Calculated properties

Crystal	System	Theory	Remark	Charge-transition level (+2/0) above the valence band edge of bixbyite In2O3 [eV]
O vacancy near the interface of amorphous Al2O3 on bixbyite In2O3(001)	0.1 Å into the amorphous Al2O3 from interface 1	DFT (r2SCAN)	one site in one model; one charge is only metastable; a nearby site is lower; a lower state of another sort isn't counted; includes a wider rearrangement of the stack; a lower structure may be missing; the same calculation in HSE06 missed its lab check	1.78